Calculated properties

Formula  Method  Remark  Diffusion barrier of interstitial C along [001] [eV]  Diffusion barrier of interstitial C along [1-30] [eV]
grain boundary diffusion of C along the Σ5 (310)[001] symmetric tilt grain boundary in fcc Rh  r2SCAN  this method missed its lab check  0.76  0.94